| Formula | Symmetry | System | Functional | Remark | Result |
|---|---|---|---|---|---|
| the gas-phase reaction Cu(dmap)2 → CuH(dmap) + CH3N(CH3)CH2C(CH3)O | - | dmap: 1-dimethylamino-2-propoxide | rev-vdW-DF2//PBE0-D3(BJ) | the same calculation in ωB97M-V missed its lab check on main-group barriers; the saddle lies below the separated products | activation enthalpy at 298 K (one step) 122.4 kJ mol⁻¹ |
| SiF on Si-terminated tetragonal WSi₂(112) | - | - | optB88-vdW//rev-vdW-DF2 | the same calculation in rev-vdW-DF2 missed its lab check; the surface itself rearranges | formation energy taking HF(g), SiH₄(g) and H₂(g) as reference states -1.18 eV |
| cobalt metal (Co) | P6₃/mmc, no. 194 | decohesion at a (0001) layer of antimony atoms substituting for cobalt, 4.78 Sb atoms/nm² (1 per 4 primitive surface cells), charge-neutral supercell, cleaved between atomic layers 1.98 Å apart | r2SCAN+rVV10 on rescaled PBEsol geometries | not checked against measurements | relaxed work of separation W_sep (both surfaces combined) 3.13 J/m^2 |
| MoCl₅/Mo(111) adsorption system | - | - | optB88-vdW//rev-vdW-DF2 | the same calculation in rev-vdW-DF2 missed its lab check; some starts fell apart, so it may be short-lived | adsorbate binding energy (negative = attractive) -6.86 eV; E_f [reference phases: Mo(s), HCl(g), H₂(g)] -7.88 eV |
| 4H-SiC(0001), with one H on each top Si atom, after adsorbing 2.0 H per nm² | - | in-plane supercell area: 0.98 nm2 | HSE06//r2SCAN+rVV10 | a rebuilt layer, which a real surface needn't reach; on the hexagonally stacked one of this polytype's two terraces; r2SCAN+rVV10 missed its lab check on level shifts | vacuum potential energy step change from the unmodified surface, relative to the deep-slab potential -0.06 eV |
| triply charged cation [Co(C₆H₅N₃)(H₂O)₅]³⁺ in water | - | octahedral, singlet, ligand bound by 1 ring N, protonated at ring N; ligand, in any protonation state: benzotriazole | B3LYP-D4/C-PCM with no outer waters | - | r(O–H) for the most positive H 0.976 angstrom; ZPVE 631.3 kJ mol⁻¹; number of atoms coordinated to Co 6 |
| isolated neutral He–Cs diatomic system | - | lowest potential curve found, separated-atom asymptote set to zero | scalar-relativistic ωB97M-V | not checked against measurements | interaction energy ΔE_int at 0.35 Å 667.6 eV; interaction energy ΔE_int at 0.4 Å 485.9 eV; interaction energy ΔE_int at 0.45 Å 365.9 eV; interaction energy ΔE_int at 0.5 Å 282.0 eV; interaction energy ΔE_int at 0.6 Å 173.3 eV; interaction energy ΔE_int at 0.7 Å 109.3 eV |
| hydroxylated α-cristobalite SiO₂(101) (single silanols, 4.9 OH/nm²) | - | band of the symmetric C-H stretch of CH3 bonded to N (4 modes per cell) at the reacting site before the step O-Hf(C5H5)(NMe2)2* → O-HfH(C5H5)(NMe2)* + MeN=CH2 (earlier: HfCp(NMe2)3 binds at O-H and loses NMe2 as HNMe2), slab model with a cell area of 1.6 nm² | r2SCAN+rVV10 | - | average bond length for the stretching mode 1.100 angstrom; Cartesian interatomic force constant along the bond 27.8 eV/Å² |
| polar orthorhombic (Pca21) ZrO2 with Sr on 3.12% of the cation sites and compensating vacancies on 1.56% of the O sites | - | (111) film at 0% biaxial strain, one quasi-random Zr31SrO63 cell, uniform polarization reversal with the polar and spacer layers swapping roles | DFT (LDA) | not checked against measurements | energy barrier to polarisation reversal, ΔEb 42.8 meV per formula unit; energy of the switched state relative to the initial state, with the dopant sites unchanged 23.1 meV per formula unit; switched charge density along c divided by two (Ps) 51.6 μC cm⁻² |
| the gas-phase dissociative electron attachment e⁻ + MoF(NH2) → MoF⁻ + NH2 | - | - | PBE0-D3(BJ)//ωB97X-D3(BJ) | not checked against measurements; a ground state's spin is unsure | 0 K thermochemical limit for the reaction 2.78 eV |
| RuF₃/Ru(0001) adsorption system | - | - | rev-vdW-DF2 | this method missed its lab check; some starts fell apart, so it may be short-lived | adsorbate binding energy (negative = attractive) -4.57 eV; E_f [reference phases: Ru(s), HF(g), H₂(g)] -0.13 eV |
| aqueous reaction Si(NH₂)₃-NHSiH₃ + HF + H₃PO₄ (Si–N cleavage, silicon nitride cluster model) | - | 3 extra explicit H2O, [preassociated etchant] = 1 M, associative alternative to the lowest-energy path found | LC-ωPBE-D3(BJ)/SMD//B3LYP-D4 | this method missed its lab check; the vibrations don't confirm a saddle; ωB97M-V's Si-N barriers are far below those from measured etch rates | maximum Gibbs energy rise from the reactants or any minimum to a later transition state at 25 °C 107.1 kJ mol⁻¹ |
| Si(100)-2×1 with the dangling bond of every dimer atom saturated by one Cl | - | etch step (*Si)2(*SiCl)Si• + FNO(g) → (*Si)2(*SiCl)SiF + NO(g) (the dangling bond taking F from FNO), lateral cell size: 1.18 nm² | r2SCAN+rVV10 | - | outward surface dipole change per cell from before to after the step, with any gas-phase product removed -0.07 e Å |
| a single Mo adatom on one layer of pseudomorphic Ta on W(110) | - | - | r2SCAN+rVV10 | this method missed its lab check on metal adatoms; the added element's arrangement is assumed | adatom binding energy relative to the free atom (negative = bound) -4.244 eV |
| calcium difluoride (CaF₂) | Fm-3m, no. 225 | substitutional As on the F site (AsF) | DFT-r2SCAN | - | Bader charge on As for defect charge state q = -2 -1.92 e |
| CH3CNCH3 adsorbed on Al/Sc-terminated Al3Sc(111) | - | - | rev-vdW-DF2 | this method missed its lab check | formation energy taking CH₄(g), NH₃(g) and H₂(g) as reference states 2.07 eV |
| Ga vacancy with extra H near the interface of a-Al₂O₃ deposited on a-InGaZnO₄ | - | in the amorphous InGaZnO₄, 2.2 Å away from interface 1 | DFT-HSE06 | one site in one model; includes a wider rearrangement of the stack; the passivant doesn't stay bonded at the defect; an unsure charge correction; not checked against measurements | binding energy of H relative to a free H atom (positive if bound), Fermi level at the VBM of amorphous InGaZnO₄ 5.92 eV |
| hexafluorobutadiene adsorbed on hydroxylated monoclinic HfO2(-111), with 2.3 terminal OH, 2.3 bridging OH and 2.3 H2O per nm² | - | molecularly adsorbed at 0.76 per nm² | RPBE-D3//r2SCAN+rVV10 | not checked against measurements; at best metastable, as a reacted form is lower in r2SCAN+rVV10 | electronic adsorption energy ΔE_ads, exothermic negative -0.38 eV |
| isolated neutral V–Br diatomic system | - | lowest potential curve found, separated-atom asymptote set to zero | scalar-relativistic CCSD(T) | not checked against measurements | interaction energy ΔE_int at 0.9 Å 185.6 eV; interaction energy ΔE_int at 1 Å 117.8 eV; interaction energy ΔE_int at 1.1 Å 75.52 eV; interaction energy ΔE_int at 1.2 Å 49.16 eV; interaction energy ΔE_int at 1.3 Å 31.23 eV; interaction energy ΔE_int at 1.4 Å 19.47 eV |
| the gas-phase dissociative ionization e⁻ + Si(vinyl)Cl → SiCl + C2H3⁺ + 2 e⁻ | - | - | ωB97M-V//ωB97X-D3(BJ) | not checked against measurements | 0 K thermochemical limit for the reaction 12.11 eV |
| isolated neutral Xe–Ba diatomic system | - | lowest potential curve found, separated-atom asymptote set to zero | scalar-relativistic ωB97M-V | not checked against measurements | interaction energy ΔE_int at 1.4 Å 96.21 eV; interaction energy ΔE_int at 1.5 Å 71.54 eV; interaction energy ΔE_int at 1.6 Å 53.40 eV; interaction energy ΔE_int at 1.8 Å 28.60 eV; interaction energy ΔE_int at 2 Å 15.44 eV; interaction energy ΔE_int at 2.2 Å 8.378 eV |
| amorphous phase of In-Ga-Zn-O with 1:4:1 cation stoichiometry | - | Ga atom (bonded to 5 O; 3.06 Å from the defect) at an O vacancy holding one H (charge +1; as H on metal; the missing O was bonded to 3 Ga; nearest metals Ga at 1.8 Å, Ga at 2.0 Å, Ga at 2.2 Å, Ga at 3.1 Å and Zn at 3.1 Å) | DFT-r2SCAN | not checked against measurements; a learned potential made the glass; without the cell's charged background, about 0.2 eV higher per unit of positive charge; with the core hole its sign may differ | initial-state ΔBE(Ga 1s) vs. the Ga mean in the defect-free film 0.30 eV; ΔEB(Ga 1s, initial state) with respect to the same site in the defect-free cell 0.07 eV |
| AlH₂(N(CH₃)₃) adsorbed on the Pt(111) surface | - | - | r2SCAN+rVV10//rev-vdW-DF2 | the same calculation in rev-vdW-DF2 missed its lab check; a pose with a barely broken bond is lower; some starts fell apart, so it may be short-lived | E_f (vs. Al(s), CH₄(g), NH₃(g), H₂(g)) 2.57 eV |
| w-GaN:Gd with Gd at 16.7% of cation sites | - | (0001) film, equibiaxial strain -1%, one SQS realization (Ga₄₀Gd₈N₄₈), single polarization domain | DFT-PBEsol | not checked against measurements | C11 279 GPa; C12 134 GPa; C13 112 GPa; C33 287 GPa; C44 66 GPa |